DFT results

## (111) orthorhombic Ni5InAl2 surface (Cmmm, No. 65), spin-unpolarized
DFT-r2SCAN results
surface energy: 1.79 J m⁻²

## (10-10) hexagonal Sc5Pb3 surface (P6_3/mcm, No. 193)
r²SCAN+rVV10 results
surface energy: 1.36 J m⁻²

## (012) orthorhombic LaNbN2 surface (Pnma, No. 62)
DFT-r2SCAN results
surface energy: 1.47 J m⁻²

## Ni5B2 (C2/c), (311) surface, no spin
DFT-r2SCAN results
surface energy: 2.53 J m⁻²

## 1T-TiSe2 (P-3m1), (0001) surface
optB86b-vdW results
surface energy: 0.22 J m⁻²

## CuSn15Te16 (R3m), (13-41) surface
r²SCAN+rVV10 results
surface energy: 0.40 J m⁻²

## LaPdPb (P-62m), (11-21) surface
DFT-r2SCAN results
surface energy: 0.85 J m⁻²

## (10-11) trigonal CaZn2P2 surface (P-3m1, No. 164)
r²SCAN+rVV10 results
surface energy: 0.71 J m⁻²

## (01-12) rhombohedral Ti11IrB24 surface (R-3m, No. 166)
DFT-r2SCAN results
surface energy: 3.38 J m⁻²

## (201) tetragonal MnCu12Ga3 surface (P4/mmm, No. 123)
DFT-r2SCAN results
surface energy: 1.63 J m⁻²

## (114) chalcopyrite ZnGeSb2 surface (I-42d, No. 122)
DFT-r2SCAN results
surface energy: 0.59 J m⁻²

## (10-10) trigonal Ca7Ru16VO48 surface (P-31m, No. 162)
DFT-r2SCAN results
surface energy: 1.31 J m⁻²